{"formula": "amorphous HfO2 with 6.7 OH per nm²", "case": "(cyclopentadienyl)tris(dimethylamido)zirconium adsorbed on a full inhibitor layer of butanethiol (bound by BuSH + OH* → C4H9S* + H2O; 3.3 per nm²), less one molecule per cell,, 1.19 nm² cell", "xc": "ωB97M-V//r²SCAN+rVV10", "remark": "not checked against measurements; one patch of a glass that a learned potential made", "non-dissociative adsorption energy (negative if bound) [eV]": -1.13}
{"formula": "bare TiN(100) surface", "case": "reaction AlH3(NMe3) → AlH3* + NMe3* (AlH3(NMe3) = trihydrido(trimethylamine)aluminium) at a full inhibitor layer of aniline (bound by aniline → C6H6N* + ½ H2; 4.5 per nm²), lateral cell area: 1.78 nm²", "xc": "rev-vdW-DF2//r²SCAN+rVV10", "remark": "not checked against measurements; other bonds change too; the inhibitors move aside, over an unknown barrier", "ΔEr for forming the adsorbed products from the non-interacting reactants [eV]": 0.77}